{"compound": "orthorhombic MgZnO2(120)", "space_group": "#33", "method": "r2SCAN meta-GGA", "E_surf [J m-2]": 1.30}
{"compound": "Ta2Si", "space_group": "Fddd", "system": "(130) surface", "method": "r2SCAN meta-GGA", "E_surf [J m-2]": 2.79}
{"compound": "hexagonal Mn3Ir(10-10)", "space_group": "#194", "method": "r2SCAN meta-GGA", "E_surf [J m-2]": 1.73}
{"compound": "orthorhombic CaMgZn(102)", "space_group": "#38", "method": "r2SCAN meta-GGA", "E_surf [J m-2]": 0.74}
{"compound": "triclinic Lu17MnAl6O36(-111)", "space_group": "#1", "method": "r2SCAN meta-GGA", "remark": "may be polar", "E_surf [J m-2]": 1.76}
{"compound": "hexagonal MgAu2Ga(20-23)", "space_group": "#194", "method": "r2SCAN+rVV10", "E_surf [J m-2]": 1.20}
{"compound": "tetragonal Be2GeSiN4(110)", "space_group": "#82", "method": "r2SCAN+rVV10", "E_surf [J m-2]": 2.76}
{"compound": "orthorhombic Zn5Al7(021)", "space_group": "#25", "method": "r2SCAN meta-GGA", "E_surf [J m-2]": 0.86}
{"compound": "monoclinic KSr2Si4O10F(110)", "space_group": "#14", "method": "r2SCAN meta-GGA", "E_surf [J m-2]": 0.88}
{"compound": "Nd2Mn4Ir13", "space_group": "R3m", "system": "(11-23) surface", "method": "r2SCAN meta-GGA", "E_surf [J m-2]": 2.14}
{"compound": "Sc3SbN2", "space_group": "P63/mmc", "system": "(10-12) surface", "method": "r2SCAN+rVV10", "E_surf [J m-2]": 1.42}
{"compound": "HfNbSn", "space_group": "I4/mmm", "system": "(001) surface", "method": "r2SCAN meta-GGA", "E_surf [J m-2]": 1.20}
{"compound": "tetragonal HfNbGe(110)", "space_group": "#139", "method": "DFT (PBEsol)", "E_surf [J m-2]": 2.16}
{"compound": "BaBiO2(NO3)", "space_group": "Cm", "system": "(021) surface", "method": "r2SCAN+rVV10", "remark": "perhaps lowered by a distortion", "E_surf [J m-2]": 0.62}
{"compound": "CeRh2Au", "space_group": "P4/mmm", "system": "(111) surface", "method": "r2SCAN meta-GGA", "E_surf [J m-2]": 1.33}
{"compound": "CdSnP2 chalcopyrite(001)", "method": "r2SCAN+rVV10", "remark": "may be polar", "E_surf [J m-2]": 0.99}
{"compound": "monoclinic SnIrS(100)", "space_group": "#14", "method": "r2SCAN meta-GGA", "E_surf [J m-2]": 1.14}
{"compound": "Sr3Bi5", "space_group": "Fdd2", "system": "(001) surface", "method": "r2SCAN meta-GGA", "E_surf [J m-2]": 0.35}
{"compound": "orthorhombic MgCoGe2(001)", "space_group": "#63", "system": "no spin", "method": "r2SCAN meta-GGA", "E_surf [J m-2]": 0.99}
{"compound": "orthorhombic NiSi2P3(100)", "space_group": "#44", "system": "no spin", "method": "r2SCAN meta-GGA", "E_surf [J m-2]": 1.03}
{"compound": "Na2SnSe3", "space_group": "P21/c", "system": "(10-2) surface", "method": "r2SCAN+rVV10", "remark": "perhaps lowered by a distortion", "E_surf [J m-2]": 0.35}
{"compound": "cubic Co2VGe(111)", "space_group": "#225", "method": "r2SCAN meta-GGA", "E_surf [J m-2]": 2.31}
{"compound": "orthorhombic Ca2AgAu2(013)", "space_group": "#71", "method": "r2SCAN meta-GGA", "E_surf [J m-2]": 0.81}
{"compound": "orthorhombic La2ZnO4(111)", "space_group": "#64", "method": "r2SCAN+rVV10", "E_surf [J m-2]": 1.12}
{"compound": "Zr9C4O2", "space_group": "P-3c1", "system": "(10-11) surface", "method": "r2SCAN meta-GGA", "E_surf [J m-2]": 2.03}
{"compound": "orthorhombic AlSbO4(010)", "space_group": "#65", "method": "r2SCAN meta-GGA", "E_surf [J m-2]": 0.82}
{"compound": "tetragonal Pt5TlSi(001)", "space_group": "#123", "method": "r2SCAN meta-GGA", "E_surf [J m-2]": 1.28}
{"compound": "hexagonal ZnTi4N3(10-11)", "space_group": "#194", "method": "r2SCAN meta-GGA", "E_surf [J m-2]": 1.99}
{"compound": "orthorhombic Ni2Co3O8(010)", "space_group": "#44", "method": "r2SCAN meta-GGA", "E_surf [J m-2]": 1.43}
{"compound": "Mn5Ge", "space_group": "Cmmm", "system": "(131) surface", "method": "r2SCAN meta-GGA", "E_surf [J m-2]": 1.38}
{"compound": "monoclinic Cu3In3O8(201)", "space_group": "#12", "method": "r2SCAN meta-GGA", "remark": "perhaps lowered by a distortion", "E_surf [J m-2]": 1.14}
{"compound": "cubic SmBi3O6(210)", "space_group": "#206", "method": "r2SCAN meta-GGA", "E_surf [J m-2]": 0.45}